DFT results

At the r²SCAN level, B on Si's site next to Pt on Si's site in diamond cubic Si (space group Fd-3m) (charge +1, C3v symmetry, local vibrational mode: the only one, 2-fold degenerate) shows a vibrational frequency in the harmonic approximation of 599 1/cm, a harmonic vibrational frequency (64-site supercell, single k-point) of 600 1/cm and a harmonic vibrational frequency with the defect's ¹¹B replaced by ¹⁰B of 622 1/cm.

According to HSE06 ΔSCF on r2SCAN+rVV10 geometries, a surface O atom (bonded to 2 Al, and to Hf of the adsorbate; 2.1 Å below the adsorbate-free surface's top heavy atom) beside intact adsorbed HfCl4 on amorphous Al2O3 surface at a coverage of 7.2 F atoms per nm² (coverage 0.90 per nm²) (remark: its lab check passed, but had no case like this; one small patch, and a learned potential made the glass; the surface is metastable, as it has a lower form; at best metastable, as a reacted form is lower) has a BE(O 1s) relative to E_vac of the surface prior to adsorption (single-line experimental calibration) of 537.53 eV and an E_B(O 1s) − E_B(substrate O 1s) of -0.19 eV.

According to ωB97X-D3(BJ), gaseous W(NtBu)2⁻ (doublet, anion of: bis(tert-butylimido)tungsten) has a Hirshfeld charge on W of -0.05 e, a Hirshfeld charge on each tert-butylimido ligand of -0.48 e, a spin population (Hirshfeld) of the tungsten atom of 0.95 and a Hirshfeld spin population on each tert-butylimido ligand of 0.02.

At the HSE06 level, Cu at the C position in 4H-SiC (space group P63mc) (on the 2a site with 4 Si neighbours at a mean 1.89 Å) (remark: a further charge may be stable; this method missed its lab check) shows a highest stable charge q of 3 e.